First-principles data

crystal & symmetry & method & DOS(EF) [per eV per atom] \\
\hline
Sr2TiIrO6 & Fm-3m & r2SCAN & 0.27 \\
Rb3Ag2F6 & I4/mmm & r2SCAN & 0.15 \\
Sr2Cu3AuSn4 & P-4m2 & r2SCAN & 0.37 \\
In5GaSn & Imma & r2SCAN & 0.47 \\
LaIr2Zn4 & P42/mnm & r2SCAN & 0.34 \\
PdZn5 & Cmmm & r2SCAN & 0.24 \\
SrLa3O4Se3 & Amm2 & r2SCAN & 0.15 \\
CaLaGe & P-62m & r2SCAN & 0.21 \\
Y3IrIn3Si2 & P-62m & r2SCAN & 0.22 \\
Mg14BiSb & P-6m2 & r2SCAN & 0.33 \\
Y2RuAu & Fm-3m & r2SCAN & 0.53 \\
V4MnFe3 & P4/mmm & r2SCAN & 0.53 \\